First-principles data

wurtzite AlN [P63mc], B on N's site, charge +4, B relaxed off the site, like an interstitial beside a vacancy, no free-carrier scattering, averaged over directions by r²SCAN + T-matrix and Boltzmann transport (remark: this method missed its lab check on dopants that give free carriers; the defect's scattering is probably a little low) => defect concentration nd that lowers κL by 10% at room temperature 2.5e+18 cm^-3, defect concentration nd that lowers κL by 50% at room temperature 3.4e+19 cm^-3
Al-doped, O-deficient tetragonal Hf0.5Zr0.5O2 (P42/nmc) with Al on 6.25% of cation sites and compensating vacancies on 1.56% of O sites, Hf15Zr15Al2O63 SQS supercell, one configuration, matched to the polar phase's (111) plane at 0% biaxial strain, own lowest-energy orientation by r²SCAN+rVV10 (remark: the tetragonal cell is distorted, and is tetragonal only on average) => mass density 7.941 g/cm3, effective frequency of the polar phonons 199 cm^-1
wurtzite BeO [P63mc], vacancy on O's site, charge +2 by HSE06 hybrid DFT (remark: a lower structure may have been missed; this charge state may not be the stable one) => distance from the vacancy site to its 3 nearest Be neighbors 2.03 Å, d(vac–Be) for the 4th nearest Be atom 2.21 Å
ZrO2:B (Pca2₁, 12.5% cation-site substitution, 3.12% of O sites vacant for charge balance), fully relaxed, single Zr28B4O62 SQS by r²SCAN+rVV10 (remark: the polar phase is strongly distorted) => effective coordination number of B 3.0, mean bond distance of B to its bonded neighbours 1.383 Å, effective coordination number of Zr 6.5, mean bond distance of Zr to its bonded neighbours 2.137 Å, effective coordination number of O 2.8, mean bond distance of O to its bonded neighbours 1.984 Å
the asymmetric 88° grain boundary (9 2 -1)/(-4 3 -19) in C11b MoSi2 by r2SCAN meta-GGA => circumradius of the largest empty Delaunay sphere through the nuclei 2.30 Å
B-Nb2O5 [C2/c], interstitial Ru by DD-RSH-CAM (remark: a lower state may be missing; less sure for a partly filled d or f shell; an unsure finite-size correction; the carriers may be the host's own; a charge may not be stable; this method missed its lab check) => transition level (+6/+5) above Ev 0.71 eV, transition level (+6/+5) below Ec 4.26 eV
ZrAl intermetallic [Cmcm], hop of a host Al atom into an adjacent Al vacancy, jump vector (0, 0, 1) in fractional coordinates, jump length 4.27 Å by DFT (PBEsol) (remark: not checked against measurements; not relaxed in its magnetic state; another atom leaves its site on the way) => migration energy Em 4.69 eV
m-hafnium dioxide, interstitial oxygen (O_{i}), net magnetization 1 μB (q = -1), 0 μB (q = -2) by DD-r²SCAN (remark: one charge is never the lowest (negative U)) => total mass-weighted distortion ΔQ (-1/-2) 4.35 amu^½ Å, maximum atomic displacement between charge states -1 and -2 0.35 Å